Calculations on the reaction of HfF₃-NHHf(OH)₃ (a model cluster for the oxidized hafnium nitride surface) with H₂O₂ in water that breaks the Hf–N bond without O–O cleavage (microsolvated by 3 extra waters, 1 mol/L etchant, metal binds the entering ligand first) with B3LYP-D4/C-PCM (remark: this method missed its lab check; the metal has fewer neighbors than in many solids, so may react far more easily than its film; the metal may hold too few waters; ωB97M-V's barriers on metals are below measured ones; forms with a further bridge, which can be much lower, were left out) yield an increase in Gibbs energy at 25 °C across the pair of points setting the barrier in ωB97M-V of 57.7 kJ/mol.